{"formula": "clean, 2×1-reconstructed (001) face of silicon", "case": "band of the bend of SiH bonded to three Si (2 modes per cell) at the reacting site after the step SiH4(g) → SiH3* + H* (at the two atoms of one dimer (bare Si and bare Si)), simulation cell of 2.4 nm²", "xc": "DFT (PBEsol)", "remark": "not checked against measurements; the product may have lower forms; rough, from few k-points", "infrared intensity (per cell, summed over both in-plane directions) [km/mol]": 500}
{"formula": "a-SiO2 with 4.1 surface OH sites per nm²", "case": "band of the torsion of OH bonded to Si (mixed with the symmetric N-C stretch of CH3 bonded to N; the higher in wavenumber of 2 such; one mode per cell) at the reacting site after the step O-H* + SiMe2(NMe2)2 → O-SiMe(NMe2)2* + CH4, simulation cell of 1.5 nm²", "xc": "rev-vdW-DF2", "remark": "not checked against measurements; one small patch, and a learned potential made the glass; the product may have lower forms", "infrared intensity (per cell, field normal to the surface) [km/mol]": 0.0}
{"formula": "hydroxylated monoclinic HfO2(-111) slab carrying 2.3 bridging and 2.3 terminal OH groups per square nanometer", "case": "band of the Hf-O stretch of OH bonded to Hf (mixed with the torsion of OH bonded to Hf; one mode per cell) at the reacting site before the step OH* + CF3COOH → O2CCF3* + H2O, simulation cell of 1.3 nm²", "xc": "DFT (PBEsol)", "remark": "not checked against measurements", "infrared intensity (per cell, field normal to the surface) [km/mol]": 29}
{"formula": "β-Si3N4(0001) (NH2: 6.0 nm⁻², NH: 6.0 nm⁻²)", "case": "band of the N-H stretch of hydrogen-bonded NH bonded to two Si (2 modes per cell) at the reacting site after the step N-H* + SiMe2(NMe2)2 → N-SiMe(NMe2)2* + CH4, simulation cell of 1.5 nm²", "xc": "DFT (PBEsol)", "remark": "not checked against measurements; the product may have lower forms", "infrared intensity (per cell, field normal to the surface) [km/mol]": 62}